- bilayer of PtSSe (Se-Pt-S from the bottom) on PtSSe (S-Pt-Se from the bottom) sliding from AbC AcB to AbC BaC stacking, stacking listed bottom to top, anions in uppercase: optB86b-vdW (remark: not checked against measurements; sensitive to the choice of valence shells) shear domain wall energy γ_DW from the Frenkel-Kontorova model 0.864 eV/nm, energy per unit length of a tensile strain soliton (FK model) 1.434 eV/nm, width of a tensile domain wall in the Frenkel–Kontorova model 4.95 nm